Simulation summary

| Crystal | Symmetry | Case | Method | Remark | Result |
|---|---|---|---|---|---|
| ordered In0.5Al0.5Sb0.5As0.5 | P3m1, No. 156 | - | SCAN | - | volume 28.7 Å³ per atom |
| CoPtCuAl5 | P4mm, No. 99 | - | PET-OMat-S (machine-learned potential) | - | lowest optical phonon at the zone centre (negative if imaginary) 59.69 cm⁻¹ |
| RuPd3Ir2Si3 | Amm2, No. 38 | in the RuPd3Ni2Si3 lattice | GGA-PBEsol | - | density of states within about 0.2 eV of the Fermi level 0.525 states/eV per atom; shear modulus (Hill average) 91.01 GPa; Young's modulus (Hill average) 250.7 GPa; Poisson's ratio (Hill average) 0.377; longitudinal speed of sound in a polycrystal 6.001 km/s; transverse speed of sound in a polycrystal 2.666 km/s |
| Ge2H12B2N2 | P2_1/c, No. 14 | 3 GPa | HSE06 | - | calculated smallest direct gap 4.626 eV |
| GeBiTe3 | R-3 | on the lattice of GeSbTe3 | B1WC | - | calculated band gap 0.72 eV |
| ordered GaP0.25As0.75 | Amm2, No. 38 | - | PET-OMAD-S+D3(BJ) (machine-learned potential) | - | formation energy -0.29 eV per atom |
| Ni3Cu7 | Cm, No. 8 | - | PET-OMat-S (machine-learned potential) | - | lowest optical phonon at the zone centre (negative if imaginary) 104.2 cm⁻¹ |
| Ti4CdAg | Pmmn | - | MACE-MPA-0 (machine-learned potential) | without LO-TO splitting | highest zone-center phonon 271 cm⁻¹ |
| MnCo2Ga3 | P4/mmm, No. 123 | - | MS1 | doubtful | volume 12.1 Å³ per atom |
| TiO | P-62m | -0.75% biaxial strain in the (0001) plane | r²SCAN | - | strain normal to the (0001) plane 0.483 % |
| C12H12Cl4AgN2 | P-1, No. 2 | in the C12H12Cl4CuN2 lattice | r2SCAN+D3(BJ) | - | mean distance to the nearest neighbour 1.305 Å; mean distance from the Ag site to its 4 nearest neighbours 2.449 Å |
| ordered Mg0.5Zn0.5Ti2Ag | R-3m, No. 166 | - | r²SCAN | - | density 5.965 g/cm³; mean distance to the nearest neighbour 2.681 Å; lattice constant a 4.610 Å; lattice constant c 22.54 Å; mean distance from the Ti site to its first shell of neighbours 2.921 Å |